Calculated properties

CeO (Fm-3m)
functional: GGA-PBE
cell volume per atom: 15.6 Å3/atom

HfTiO4 (Pc), -0.8% biaxial strain in the (001) plane
functional: GGA-PBE
theoretical minimum direct energy gap: 3.070 eV

Sc$_{5}$In$_{2}$N$_{7}$ (C2/m)
functional: GGA-PBEsol
remark: doubtful
hole conductivity effective mass (directional harmonic mean): 0.628 m0

Zr10Al6O (P-31m), -1.2% biaxial strain in the (11-20) plane
functional: GGA-PBE
out-of-plane strain normal to (11-20): 0.916 %

Li$_{4}$Ag$_{2}$ZnSi (R3m)
functional: MACE-MPA-0 (machine-learned potential)
Voigt–Reuss–Hill shear modulus: 25.61 GPa
E$_{Hill}$: 65.48 GPa
C$_{11}$: 103.4 GPa
C$_{12}$: 29.21 GPa
C$_{13}$: 17.81 GPa
C$_{33}$: 107.0 GPa

K$_{4}$ZnP$_{2}$ (R-3m), +3% shear strain between [0001] and [1-100]
functional: GGA-PBEsol
theoretical minimum direct energy gap: 1.004 eV

ordered In0.5Ga0.5AlO3 (Cm), ε_biax = +1% in the (001) plane
functional: LDA
electron effective mass m*: 0.30 m0

TaNbSe$_{2}$S$_{2}$I$_{4}$, two-dimensional (2D) nanosheet, +3% uniaxial strain in its plane, at right angles to a shortest lattice vector
functional: GGA-PBE
remark: doubtful
hole conductivity effective mass (directional harmonic mean): 1.507 m0

MoFeIn (I4mm)
functional: GGA-PBE
magnetic moment per atom: 0.47 Bohr magnetons per atom

BiSbSe$_{4}$ (Cmmm)
functional: r2SCAN+rVV10
remark: doubtful: it includes the strain energy of another functional's geometry
formation energy: 0.00 eV/atom

rubidium potassium chloride RbK5Cl6 (#12), ε_biax = +2.25% in the (100) plane
functional: LDA
hole conductivity effective mass (directional harmonic mean): 1.528 m0

GeHf$_{3}$O$_{8}$ (Amm2)
functional: GGA-PBE
formation energy: -3.01 eV/atom